Computed values

formula; space group; system; theory; remark; result; measured
Cd3BeS2Se2; R3m; -; PET-OMAD-S (machine-learned potential); -; wavenumber of the lowest-lying optical phonon at the Brillouin zone centre (negative if imaginary) 28.56 cm-1; -
Ir3Ti5; Im-3m; -; HSE12s; -; wavenumber of the lowest-lying optical phonon at the Brillouin zone centre (negative if imaginary) 124.5 cm-1; -
Bi2PS; R-3m; -; GGA-PBEsol; -; E_f -0.1 eV per atom; -
Zr5Se8; R-3m; -; GGA-PBEsol; -; average volume per atom 23 Å^3/atom; -
Ni2Mo3O8; P63mc; -1% biaxial strain in the (0001) plane; GGA-PBEsol; doubtful: this method may have relaxed the cell to another structure than the given one; total magnetic moment per atom 0.3 Bohr magnetons per atom; -
TaTiO4; Cmc21; -; r²SCAN; -; maximum atom-resolved spin moment 0.893 Bohr magnetons; -
AlMn2Ti; P4/mmm; -; GGA-PBEsol; -; theoretical electronic band gap 0.0 eV; -
Zn2MgCd3Se5Te; Cm; -; GGA-PBEsol; -; electron band mass 0.08 m₀; -
La4PdO7; C2/m; -4.5% uniaxial strain along [100]; r²SCAN; -; "longest center-to-vertex distance in the O coordination polyhedron 2.461 angstrom; average Poisson strain 2.006 %"; -
PtCo4W; F-43m; -; r²SCAN; doubtful; E_f 0.0 eV per atom; -
MgBeSi2As4; I-4; -; HSE; -; E_f -0.3 eV per atom; -
CuCoIrTi; F-43m; -; GGA-PBEsol; -; "lattice constant a 5.885 angstrom; volumetric mass density 11.82 g/cm^3; mean nearest-neighbour distance 2.548 angstrom"; -
Ga2Nb3; P4/mbm; -; HSE; -; E_f -0.5 eV per atom; -
SnV3C; Cmcm; -; r²SCAN; -; average volume per atom 14 Å^3/atom; -
FeSc3O6; Cmc21; in the ferromagnetic phase; GGA-PBEsol; -; maximum atom-resolved spin moment 3.763 Bohr magnetons; -
hcp Cd; -; at 4.5 GPa; r²SCAN; doubtful: the k-mesh, or the interpolation on it, may be too coarse; ΔV/V0 -8.129 %; -
Sr2SiO4; I4/mmm; -; r²SCAN; -; "lattice constant a 3.709 angstrom; c-axis length 12.26 angstrom; volumetric mass density 5.263 g/cm^3; mean nearest-neighbour distance 2.031 angstrom"; Sr2SiO4 (orthorhombic, Pnma): density 4.5 g/cm³ (298 K)
CoPd2Ge4; C2/m; -; MACE-MPA-0 (machine-learned potential); -; E_f -0.3 eV per atom; -
Be2BO3H; R-3c; -1.5% biaxial strain parallel to (0001); mTASK; -; theoretical electronic band gap 10.0 eV; -
Ir5Ta4P5; I-4; at 2 GPa; HSE; -; theoretical electronic band gap 1.7 eV; -
Ir4FeRu; Pmmm; -; WC; -; total magnetic moment per atom 0.3 Bohr magnetons per atom; -
La2ScGaO6; C2/m; on the lattice of La2ScAlO6; GW (G₀W₀@r2SCAN); -; theoretical minimum direct energy gap 5.888 eV; -
Zn3AuZr2; R-3m; -; PET-OMat-S (machine-learned potential); -; "arithmetic mean of the Voigt and Reuss shear moduli 45.30 GPa; polycrystalline Young's modulus (Hill) 118.8 GPa; elastic tensor component C11 155.0 GPa; elastic tensor component C12 68.88 GPa; elastic tensor component C13 81.35 GPa; elastic tensor component C33 173.7 GPa"; -
Kr; Im-3m; -; PBEsol+D3(BJ); -; theoretical minimum direct energy gap 7.153 eV; Kr (solid, Fm-3m): band gap 11.61 eV